Computed values

WBr5* → WBr4* + Br* on I-precovered, Si-terminated tetragonal WSi2(112) (5.6 I/nm²), lateral cell area: 1.24 nm²
functional: rev-vdW-DF2
remark: the layer has a lower arrangement that the search missed; the surface itself rearranges; the layer rearranges into a higher form than its reference, and a lower one may exist; may include a further rebuilding of the surface
W-Br distance in the transition state (breaking bond): 3.71 Å
magnitude of the transition state's imaginary frequency (rigid slab): 14 cm-1
net Bader charge on the adsorbate in the transition state: -0.60 e
zero-point correction to the forward barrier: -0.01 eV